Simulation summary

Compound & Symmetry & Case & Method & Remark & Result \\
\hline
HfSiO4 & I41/amd & Si on Hf's site next to a vacancy of O, charge +1, spin 1/2, about Cs symmetry, nucleus: O with 1 Si at 1.63 Å and 2 Hf at 2.20 to 2.23 Å, 1.63 Å from the atom with the most spin & HSE06 & this charge is never the stable one & isotropic ¹⁷O hyperfine coupling a -67.4 MHz; axial ¹⁷O hyperfine coupling b (A∥ = a + 2b) -14.6 MHz; quadrupole coupling eQVzz/h of ¹⁷O 3.58 MHz; field-gradient asymmetry η 0.83; net spin on the atom (in its Voronoi cell) 0.092 electrons; net s spin on the atom (in its PAW sphere) 0.008 electrons \\
wurtzite zinc oxide & P6_3mc & vacant zinc site complexed with a silver dopant on a zinc site (Vac_{Zn}–Ag_{Zn}), N↑ − N↓ equivalent to 1 μB at q = 0 and 0 μB at q = -1 & DD-r2SCAN + one-dimensional multiphonon theory with HSE06 coupling & a lower electronic state was found; such values missed their lab check badly, and real capture can be far faster & direct multiphonon capture cross-section at 300 K (electron capture at charge 0) 4.5e-20 cm² \\